Calculated properties

[HSE06] Cu₂CdGeTe₂Se₂ in Fmm2: theoretical lowest direct bandgap = 0.61 eV, theoretical band gap with SOC = 0.49 eV
[r²SCAN+U] Rb2NiO2 in I4/mmm: maximum magnetic moment on an individual atom = 1.35 Bohr magnetons, saturation magnetization = 0.00 T, energetic preference for ferromagnetism over the lowest-lying alternative ordering = -4 meV per magnetic atom
[HSEsol] Pb₇PdGa₁₆Te₁₆Se₁₆ in P1: average volume per atom = 28.7 Å³ per atom
[r²SCAN+rVV10] ZnC₄H₂O₄·2H₂O in P2₁/c: shear elastic modulus = 23 GPa, Young's modulus of elasticity = 59 GPa